According to HSE06 on r2SCAN geometries, a hydroxyl's H at interstitial H (charge -1; with two electrons trapped on metals) in a-In-Ga-O (cation ratio In:Ga = 1:1) (remark: such values missed their lab check, which had only other elements; a learned potential made the glass; some sites may ionize in a larger cell; some sites aren't minima in HSE06; most sites include a lasting rearrangement of the glass; most sites are probably less stable than at charge +1) has a ²H nuclear quadrupole coupling constant C_Q (mean absolute value, 16 sites) of 0.228 MHz, a minimum magnitude of the ²H quadrupolar coupling constant C_Q over 16 sites of 0.159 MHz, a maximum magnitude of the ²H quadrupolar coupling constant C_Q over 16 sites of 0.286 MHz, a spread (1 s.d.) in the absolute value of the nuclear quadrupole coupling constant C_Q of ²H among 16 sites of 0.039 MHz, a ²H nuclear quadrupole coupling constant C_Q for H on O coordinated to 2 In and 1 Ga (mean absolute value, 3 sites) of 0.219 MHz and a size of the quadrupole coupling C_Q of ²H (mean over the 4 sites where its O is bonded to 3 In) of 0.260 MHz.
According to RPBE on r2SCAN geometries, an extra Ru atom in amorphous W39Si23N38 (relaxed from the largest voids, mean over sites) (remark: not checked against measurements; a learned potential made the glass; the glass settled further at some sites) has an E_sol vs. bulk Ru of 0.45 eV.
According to scalar-relativistic r2SCAN, the isolated neutral Be–Sn diatomic system (for the lowest-energy unrestricted determinant found) has a 2M_S at R = 0.4 Å of 0.00, a 2M_S at R = 0.45 Å of 0.00, a 2M_S at R = 0.5 Å of 0.00, a 2M_S at R = 0.6 Å of 2, a 2M_S at R = 0.7 Å of 2 and a 2M_S at R = 0.8 Å of 2.
According to DFT-HSE06, a substitutional Na impurity at the Hf site (Na_Hf) in ferroelectric orthorhombic hafnium oxide (chemical potentials referenced to the elemental phases) (remark: a hybrid suits this metal reservoir poorly; not checked against measurements) has a ΔH_f (E_F = E_VBM + E_g/2) of 6.86 eV, a favoured charge state with the Fermi energy at the middle of the band gap of -3 e, an energy of formation for net charge -1 with the electron chemical potential at the VBM of 12.94 eV and an energy of formation for net charge -3 with the electron chemical potential at the VBM of 15.97 eV.
According to RPBE//r2SCAN+rVV10, the ligand transfer F* + SiCl4 → Cl* + SiFCl3, which hands Cl to a top La atom (originally bonded to 9 F) on LaF3(0001) facet (simulation cell with a 1.33 nm² cross-section parallel to the surface) (remark: r2SCAN+rVV10 missed its lab check on barriers; other bonds change too; this method's largest rise lies between other states) has a ΔE‡ relative to the adsorbed state of 0.27 eV, a transition-state energy relative to the separated reactants of 0.99 eV, an E_TS − E_products(ads) of 1.13 eV and an overall barrier including desorption (largest rise from any state to a later one) of 0.99 eV.
According to RPBE, the hop of a single Ru impurity into an adjacent Al vacancy in cubic Al (aluminum) (No. 225) (hop length 2.83 Å, hop vector (0, 0.5, 0.5) in units of the lattice vectors a, b, c) (remark: not checked against measurements) has an energy barrier E_b of 1.60 eV.
At the ωB97X-D3(BJ) level, gaseous Mo(OH)F4I shows an electric dipole moment of 3.27 D.
According to DFT-r2SCAN, the W adatom on bcc W(110) (ideal cut) (remark: not checked against measurements) has a formation energy, with the bulk as the reference state of 1.31 eV.
At the r2SCAN+rVV10 level, a short-circuited metal-insulator-metal stack (metal: Rh(111), insulator: wurtzite GaN(0001)) (8 cation planes thick, fcc Rh strained to fit the film, abrupt single-domain model, at the interface that the polarization points away from) (remark: not checked against measurements) shows a surface density of contacts between the film's N and the electrode's Rh of 11.4 per nm², a min. contact length (film N to electrode Rh) of 2.11 Å, an average N(film)–Rh(electrode) contact distance of 2.12 Å, a surface density of contacts between the film's Ga and the electrode's Rh of 26.6 per nm², a min. contact length (film Ga to electrode Rh) of 2.68 Å and an average Ga(film)–Rh(electrode) contact distance of 3.02 Å.
According to r2SCAN+rVV10, pseudomorphic W/Ta(100) (remark: this method missed its lab check on wetting) has an energy change per atom on transferring metal from its unstrained bulk to monolayer 1 (negative when it wets) of 0.73 eV, a differential formation energy per atom of monolayer 2 (reference: unstrained bulk metal) of 0.13 eV, a differential formation energy per atom of monolayer 3 (reference: unstrained bulk metal) of 0.26 eV, an areal energy cost of depositing the first monolayer from the bulk metal (negative if favorable) of 1.08 J m-2, a first-layer binding energy per atom with respect to isolated gas-phase atoms (positive if bound) of 7.62 eV and an energy per atom to bury the first monolayer beneath the top substrate layer of -0.81 eV.
At the DFT-HSE06 level, a substitutional C impurity at the O site (C_O) in β-gallium oxide (No. 12) (O sublattice position coordinated by 3 Ga atoms, mean separation 1.91 Å, total spin magnetization 1 μB (charge state +3), 0 μB (charge state +2), metastable state of the +3 defect) (remark: it has rearranged away from the named sites; one charge is never the lowest (negative U); such barriers missed their lab check, and real ones can be far lower) shows a Marcus activation energy for electron capture by the defect in charge state +3 of 0.25 eV.
According to DFT-r2SCAN, antipolar orthorhombic (Pbca) HfO2 doped with 12.5 cat.% Nd, charge-compensated by oxygen vacancies on 3.12% of the O sites (stress-free, Hf28Nd4O62 SQS supercell, one configuration) (remark: not checked against measurements) has a min(a_pc, b_pc, c_pc) of 5.088 Å, an intermediate pseudocubic lattice parameter of 5.151 Å and a largest pseudocubic lattice parameter of 5.254 Å.
According to HSE06 + one-dimensional multiphonon theory, interstitial O in bixbyite In2O3 (Ia-3) (net spin 1 μB at charge -1 and 0 μB at charge -2) (remark: one charge is never the lowest (negative U); such values missed their lab check badly, and real capture can be far faster) has a direct multiphonon electron capture cross-section at 300 K, charge state -1 of 2.1e-19 cm², a direct multiphonon electron capture cross-section at 150 K, charge state -1 of 6.8e-21 cm², a direct multiphonon electron capture cross-section at 450 K, charge state -1 of 9.3e-19 cm², a nonradiative electron capture coefficient at 300 K, direct multiphonon emission, for a center initially in charge state -1 of 5.3e-12 cm³/s and an apparent activation energy for thermally activated electron capture, from σ_n(T) near 300 K, capture at charge -1 of 0.11 eV.
At the DFT-r2SCAN level, a substitutional H impurity at the F site (H_F) in rhombohedral yttrium oxyfluoride shows a number of unpaired electrons (q = +2) of 0.0, a number of unpaired electrons (q = 0) of 0.0, a number of unpaired electrons (q = -1) of 1, a number of unpaired electrons (q = -2) of 0.0 and a local magnetic moment on the H atom in charge state -1, within its PAW sphere of 0.00 μB.
At the HISS level, N on O's site with added H near the interface of amorphous HfO2 on amorphous InGaZn4O7 (2.7 Å into the amorphous InGaZn4O7 from interface 1) (remark: one site in one model; the passivant doesn't stay bonded at the defect; not checked against measurements) shows a dissociation energy for release of a free H atom, defect charge q = +1 in both initial and final states of 3.90 eV.
According to r2SCAN+rVV10, Mo single atom on pristine 1T-phase PtSe2 monolayer, free-standing (where the atom settles on the sheet) has a Bader partial charge of molybdenum of 0.69 e, a distance of closest approach between Mo and Se atoms of 2.62 Å and a distance of closest approach between Mo and Pt atoms of 2.94 Å.
At the HSE06 ΔSCF on r2SCAN+rVV10 geometries level, an O atom (in ClMoO2; bonded to Mo, and to Zr of the surface) of the adsorbed product of the step O-H* + MoO2Cl2 → O-MoO2Cl* + HCl on monoclinic ZrO2(001) hydroxylated to 7.5 bridged OH groups/nm² (coverage 0.93 × 10¹⁴ cm⁻²) (remark: its lab check passed, but had no case like this; the product may have lower forms) shows a binding energy E_b of the oxygen 1s level with respect to the vacuum level of the surface without adsorbates (calibrated to one measured line) of 535.94 eV and a binding energy offset of the oxygen 1s photoemission peak from the substrate's own peak of 0.89 eV.
According to ωB97X-D3(BJ), the gas-phase reaction Ru(cyclo[CHCHCHCHN])(EtCp) + Si(OH)(NH2)3 → Ru(cyclo[CHCHCHCHN])(OSi(NH2)3) + EtCpH (second reactant: a molecular model of a silanol on nitride; surface modeled: silicon nitride; EtCpH: 1-ethylcyclopentadiene) (remark: another of the model's groups binds in the highest saddle, which may lie too low) has an entropy of activation at 298 K with respect to the free reactants (singlet channel, 1 bar standard state) of -211.7 J/(mol K) and a vibrational zero-point component of Δ‡H on the singlet PES referenced to the separated reactants of -7.6 kJ/mol.
At the r2SCAN+rVV10 level, one Mg atom on a free-standing pristine MoSe2 monolayer with the trigonal prismatic 1H structure (at the energy maximum along the penetration reaction coordinate) (remark: the saddle is unconfirmed) shows a distance from the sheet's mid-plane of 0.61 Å, a Bader partial charge of magnesium of 1.60 e, a Hirshfeld magnetic moment of Mg of 0.08 μB, a M_tot of 2 μB, a distance of closest approach between Mg and Se atoms of 2.32 Å and a distance of closest approach between Mg and Mo atoms of 2.57 Å.
According to r2SCAN + T-matrix and Boltzmann transport, H at an interstitial site (H_i) in wurtzite beryllium oxide (No. 186) (charge state -1, free-carrier scattering neglected, defect concentration 1 × 10²⁰ cm⁻³) (remark: this method missed its lab check on dopants that give free carriers; the defect's scattering is probably a little low) has a phonon thermal conductivity normal to the c-axis at 300 K of 188 W/mK and a κ_L ∥ c at 300 K of 196 W/mK.
According to LAK on r2SCAN geometries, an In atom (with a share of the trapped electrons; neighbours O at 2.15, 2.25, 2.31 and 2.47 Å; nearest metal In at 3.02 Å; 2.59 Å from the defect) at interstitial H (charge -1; as a hydroxyl; nearest metals Zn at 2.3 Å, In at 2.5 Å, In at 2.6 Å, In at 2.7 Å and In at 2.9 Å) in non-crystalline InGaZnO4 formed by cooling at 270 kelvin per picosecond (remark: such values missed their lab check, which had only other elements; a learned potential made the glass; metals trap two of the electrons, and in HSE06 such forms are almost never as stable as charge +1) has a nuclear quadrupole interaction constant C_Q(¹¹⁵In) of -270 MHz and an EFG asymmetry parameter η of 0.44.
At the r2SCAN + T-matrix and Boltzmann transport level, a substitutional C impurity at the As site (C_As) in ZB indium arsenide (charge state -1, free-carrier scattering neglected, defect concentration 1 × 10²⁰ cm⁻³) (remark: this method missed its lab check on dopants that give free carriers; the defect's scattering is probably a little low; the host's gap nearly or wholly closes in this functional) shows a mean phonon-defect scattering rate at 0.5 THz (force-constant perturbation only) of 0.023 ns⁻¹, a mean phonon-defect scattering rate at 1 THz (force-constant perturbation only) of 1.0 ns⁻¹, a mean phonon-defect scattering rate at 1.5 THz (force-constant perturbation only) of 22 ns⁻¹ and a mean phonon-defect scattering rate at 2 THz (force-constant perturbation only) of 69 ns⁻¹.
According to LAK on r2SCAN geometries, Hf-doped InGaZnO4 (R3m, 25% of Zn sites substituted, 3.1×10²¹ cm⁻³) (crystalline, separate Ga and Zn layers, periodic dopants (q = 0), undoped r2SCAN cell, w/o SOC) (remark: the same calculation in HSE06 missed its lab check) has a m_opt,∥c (undoped host, RBA, matched electron concentration) of 1.04 m_0 and a conductivity effective mass perpendicular to c (pristine host, rigid-band model, same electron density) of 0.694 m_0.
At the RPBE//rev-vdW-DF2 level, cyclo[C(CH2CH3)CH2CH2CHCH] adsorbed on Mo(110) (remark: the same calculation in rev-vdW-DF2 missed its lab check) shows a ΔE_f [CH4(g)/H2(g) reference] of 7.08 eV.